Computed values

4H-CSi, complex of magnesium at the silicon position and a fluorine interstitial, 4H polytype, charge -1, C1 but nearly Cs symmetry, local vibrational mode: the 3rd highest of 6 found about its light atoms, mostly of atoms other than the defect's F and Mg; r²SCAN (remark: the structure changed as it relaxed; further local modes may be missing; may lie within the host's longitudinal optical band); share of the mode's kinetic energy (on a C 2.03 Å from the defect's Mg, the higher in share of 2 such): 0.35; share of the mode's kinetic energy (on a C 2.03 Å from the defect's Mg, the lower in share of 2 such): 0.27